Computed values

V_O defect in amorphous InGaZnO₄, 168-atom cell, configuration 6 / HSE06 (relaxed in HSE06) + transition-state theory with r2SCAN prefactors (remark: a learned potential made the glass; not checked against measurements) / activation energy of the defect's diffusivity (charge +2, 100 to 400 °C) 1.34 eV / log10 of the diffusivity's Arrhenius prefactor in cm²/s (charge +2, 100 to 400 °C) -1.5